We ran r2SCAN on SrLaAlTcO6 in P2/m and found that its calculated density is 6.35 g cm⁻³ and its cohesive energy (E_coh) is 6.24 eV/atom.
When triclinic Ga5C4 in #2 is calculated with r2SCAN, the calculated density is 4.72 g cm⁻³, the formation energy ΔEcp relative to the most competing phases is 42 meV/atom, the cohesive energy (E_coh) is 4.92 eV/atom and the total density of states (TDOS) at EF is 0.15 per eV per atom.
We ran r2SCAN on tetragonal Cr3Mn3In2 in #115 and found that its calculated density is 6.86 g cm⁻³, its formation energy ΔEcp relative to the most competing phases is 45 meV/atom, its cohesive energy (E_coh) is 3.10 eV/atom and its total density of states (TDOS) at EF is 0.44 per eV per atom.
When tetragonal Sc2FeRh4AlB2 in #127 is calculated with r2SCAN, the calculated density is 8.00 g cm⁻³, the formation energy ΔEcp relative to the most competing phases is 16 meV/atom, the cohesive energy (E_coh) is 5.95 eV/atom and the total density of states (TDOS) at EF is 0.32 per eV per atom.
When La9Cr2Ti4N18 in C2/m is calculated with r2SCAN, the calculated density is 6.33 g cm⁻³, the formation energy ΔEcp relative to the most competing phases is 16 meV/atom, the cohesive energy (E_coh) is 5.99 eV/atom and the total density of states (TDOS) at EF is 0.19 per eV per atom.
When monoclinic BiSb2Se5 in #12 is calculated with r2SCAN+rVV10, the calculated density is 6.30 g cm⁻³, the formation energy ΔEcp relative to the most competing phases is 29 meV/atom and the cohesive energy (E_coh) is 2.99 eV/atom.
When rhombohedral Sc6HfN6 in #148 is calculated with r2SCAN, the calculated density is 5.50 g cm⁻³, the cohesive energy (E_coh) is 6.59 eV/atom and the total density of states (TDOS) at EF is 0.202 per eV per atom.
In the lab, AgTaS3 (phase not stated) shows a density of 6.82 g/cm³ (orthorhombic, layered). When AgTaS3 in Cmcm is calculated with r2SCAN+rVV10, the calculated density is 6.97 g cm⁻³, the formation energy ΔEcp relative to the most competing phases is -29 meV/atom, the cohesive energy (E_coh) is 4.96 eV/atom and the total density of states (TDOS) at EF is 0.02 per eV per atom.
When Co2O(PO4) in P4122 is calculated with r2SCAN, the calculated density is 4.42 g cm⁻³, the formation energy ΔEcp relative to the most competing phases is 16 meV/atom and the cohesive energy (E_coh) is 5.15 eV/atom.
We ran r2SCAN on tetragonal Mn3Al5 in #122 and found that its calculated density is 4.39 g cm⁻³, its formation energy ΔEcp relative to the most competing phases is 21 meV/atom, its cohesive energy (E_coh) is 3.72 eV/atom and its total density of states (TDOS) at EF is 0.32 per eV per atom.
We ran r2SCAN on hexagonal Sc7Si3 in #186 and found that its calculated density is 3.13 g cm⁻³, its formation energy ΔEcp relative to the most competing phases is 53 meV/atom, its cohesive energy (E_coh) is 4.81 eV/atom and its total density of states (TDOS) at EF is 0.63 per eV per atom.
We ran r2SCAN on orthorhombic Ga4Sb2O9 in #55 and found that its calculated density is 5.77 g cm⁻³, its formation energy ΔEcp relative to the most competing phases is -2 meV/atom and its cohesive energy (E_coh) is 4.66 eV/atom.
When monoclinic NaCo2S4 in #10 is calculated with r2SCAN, the calculated density is 3.55 g cm⁻³, the formation energy ΔEcp relative to the most competing phases is 54 meV/atom, the cohesive energy (E_coh) is 3.81 eV/atom and the total density of states (TDOS) at EF is 0.71 per eV per atom.
We ran r2SCAN+U+rVV10 on orthorhombic Ba4CdScRuMoO12 in #59 and found that its calculated density is 6.56 g cm⁻³ and its formation energy ΔEcp relative to the most competing phases is 4 meV/atom.
We ran r2SCAN on orthorhombic YMn2Co in #63 and found that its calculated density is 5.70 g cm⁻³, its formation energy ΔEcp relative to the most competing phases is 178 meV/atom, its cohesive energy (E_coh) is 3.82 eV/atom and its total density of states (TDOS) at EF is 0.58 per eV per atom.
We ran r2SCAN on rhombohedral LiBe4As3 in #160 and found that its calculated density is 3.80 g cm⁻³, its formation energy ΔEcp relative to the most competing phases is 108 meV/atom and its cohesive energy (E_coh) is 3.40 eV/atom.
We ran r2SCAN on tetragonal NdYFe2B2 in #99 and found that its calculated density is 6.09 g cm⁻³ and its total density of states (TDOS) at EF is 0.585 per eV per atom.
When orthorhombic Mn7Ir5 in #47 is calculated with r2SCAN, the calculated density is 13.54 g cm⁻³, the formation energy ΔEcp relative to the most competing phases is 2 meV/atom, the cohesive energy (E_coh) is 5.28 eV/atom and the total density of states (TDOS) at EF is 0.45 per eV per atom.
When triclinic Cu3SnO4 in #1 is calculated with r2SCAN+rVV10, the calculated density is 6.74 g cm⁻³, the formation energy ΔEcp relative to the most competing phases is 66 meV/atom, the cohesive energy (E_coh) is 4.48 eV/atom and the total density of states (TDOS) at EF is 0.03 per eV per atom.
When FeNiB in Fmmm is calculated with r2SCAN, the calculated density is 7.83 g cm⁻³, the formation energy ΔEcp relative to the most competing phases is 55 meV/atom, the cohesive energy (E_coh) is 5.38 eV/atom and the total density of states (TDOS) at EF is 0.56 per eV per atom.
We ran r2SCAN on Ba2HfReN5 in I4/mmm and found that its calculated density is 7.83 g cm⁻³, its formation energy ΔEcp relative to the most competing phases is -53 meV/atom and its cohesive energy (E_coh) is 5.82 eV/atom.
When rhombohedral BiSbSe4 in #166 is calculated with r2SCAN+rVV10, the calculated density is 6.62 g cm⁻³, the formation energy ΔEcp relative to the most competing phases is 136 meV/atom, the cohesive energy (E_coh) is 2.86 eV/atom and the total density of states (TDOS) at EF is 0.75 per eV per atom.
When monoclinic Ti3S4F in #14 is calculated with r2SCAN+rVV10, the calculated density is 3.34 g cm⁻³, the formation energy ΔEcp relative to the most competing phases is 202 meV/atom and the cohesive energy (E_coh) is 5.29 eV/atom.
We ran r2SCAN on monoclinic Nb6C in #12 and found that its calculated density is 8.10 g cm⁻³, its formation energy ΔEcp relative to the most competing phases is 116 meV/atom, its cohesive energy (E_coh) is 6.74 eV/atom and its total density of states (TDOS) at EF is 0.96 per eV per atom.